DFT results

Crystal; Space group; System; Functional; Result; lab value
Sn₄K₄As₂SbP; Cm, monoclinic; in the unit cell of K₄Pb₄As₂SbP; HSE06; theoretical direct band gap 0.735 eV; -
Hg₂AuAg₃O₈; P1̄, triclinic; +2% [100] uniaxial strain; HSE06; "theoretical direct band gap 2.024 eV; ΔE vs. the undeformed cell 1.334 meV atom⁻¹; uniaxial stress (+ tensile, − compressive) 1.809 GPa"; -
ZnPb₄S₄Se; R3m, rhombohedral; -; HSE06; theoretical direct band gap 1.280 eV; -
PbCO₃; Pmmn, orthorhombic; -; M08-HX; theoretical direct band gap 7.775 eV; PbCO3 (Pnma): band gap = 4.4 eV